Calculated properties

Calculations on a dilute Sr solute in Hf2NbC2 in C2/c with PBEsol yield a solution energy of Sr on the Hf site of 3.61 eV, a heat of solution of strontium on the hafnium sublattice at the solubility limit of 3.61 eV and a change in supercell volume on replacing one hafnium atom with strontium of 8.1 Å^3. Calculations on a single strontium impurity atom in aluminum hafnium nitride AlHf4N3 in P63/mmc, No. 194 with r2SCAN yield a solution energy of Sr on the Hf site of 1.78 eV, a heat of solution of strontium on the hafnium sublattice at the solubility limit of 1.78 eV and a change in supercell volume on replacing one hafnium atom with strontium of 8.4 Å^3.